Q: What does LAK on r2SCAN geometries give for an O atom (bonded to 2 In and 1 Ga; 2.96 Å from the defect) at an O vacancy (charge 0; the missing O was bonded to 1 In, 2 Ga and 1 Zn; nearest metals Ga at 1.6 Å, In at 1.7 Å, Ga at 2.1 Å, Zn at 2.5 Å and Zn at 3.6 Å) in amorphous In-Ga-Zn oxide (In:Ga:Zn = 1:2:1) (remark: such values missed their lab check; a learned potential made the glass)?
A: The ¹⁷O QCC (C_Q) is 4.16 MHz.